{"compound": "tetragonal Sn5AsSe4", "space_group": "#87", "method": "r2SCAN+rVV10", "PDOS(EF) of tin 5s orbitals per eV per atom of Sn": 0.14, "PDOS(EF) of tin 5p orbitals per eV per atom of Sn": 0.15, "PDOS(EF) of arsenic 4s orbitals per eV per atom of As": 0.032, "PDOS(EF) of arsenic 4p orbitals per eV per atom of As": 0.49, "PDOS(EF) of selenium 4p orbitals per eV per atom of Se": 0.21}
{"compound": "monoclinic CoNi2As4 (cobalt nickel arsenide)", "space_group": "#12", "method": "DFT-r2SCAN", "CIE 1976 lightness": 79, "color coordinate a*": 0.00, "CIE b*": 2, "CIELAB chroma C*": 2}